{"compound": "hexagonal Ca1 Hg1 Sn1", "space_group": "#186", "system": "r2SCAN structure", "method": "r2SCAN", "mean Fermi velocity [×10⁵ m/s]": 5.13}
{"compound": "δ-Pd₂Al₃", "system": "r2SCAN structure", "method": "r2SCAN", "mean Fermi velocity [×10⁵ m/s]": 10.4}
{"compound": "cubic Al2 Ba1", "space_group": "#227", "system": "r2SCAN structure", "method": "PBEsol", "mean Fermi velocity [×10⁵ m/s]": 6.69}
{"compound": "tetragonal Ca2 Cu6 P5", "space_group": "#139", "system": "r2SCAN structure", "method": "HSE06", "mean Fermi velocity [×10⁵ m/s]": 7.06}